crystal & space group & system & method & average electron effective mass [m_e] \\
\hline
GaAl$_5$P$_3$As$_3$ & P3m1, #156 & ε$_{biax}$ = +2% in the (0001) plane & r²SCAN & 0.18 \\